Simulation summary

[r2SCAN+rVV10] single Ni adatom at an A step (with a square microfacet) of Mg(0001) (remark: this method missed its lab check on metal adatoms; one such structure, met by chance): adsorption energy vs. the gas-phase atom in the incorporated or restructured geometry = -4.443 eV
[r2SCAN+rVV10] Ta/ML-WSe2 (single adatom) at 1.5% biaxial tension (remark: this method missed its lab check on metal adatoms; one such structure, met by chance): adsorption energy vs. the gas-phase atom in the incorporated or restructured geometry = -4.214 eV